Simulation summary

## tetragonal WSi2 in I4/mmm
r2SCAN meta-GGA results
formation enthalpy: -0.3 eV/atom
measured: formation enthalpy -92.9 kJ/mol (tetragonal)

## Ba2InSbO6 in Fm-3m
r2SCAN meta-GGA results
formation enthalpy: -2.4 eV/atom

## Co$_{5}$GaS$_{8}$ in F-43m
r2SCAN meta-GGA results
formation enthalpy: -0.6 eV/atom

## Sr4Nb5O15 in C2/m
r2SCAN meta-GGA results
formation enthalpy: -3.1 eV/atom

## V$_{5}$O$_{12}$ in P2$_{1}$/c
r²SCAN+U results
formation enthalpy: -2.3 eV/atom

## Gd$_{3}$GaO$_{6}$ in Cmc2$_{1}$
r2SCAN meta-GGA results
formation enthalpy: -3.4 eV/atom

## Ho$_{3}$Cu$_{4}$Ge$_{4}$ in Immm
r2SCAN meta-GGA results
formation enthalpy: -0.7 eV/atom

## MgAl$_{2}$GeN$_{4}$ in I-42m
r2SCAN meta-GGA results
formation enthalpy: -1.1 eV/atom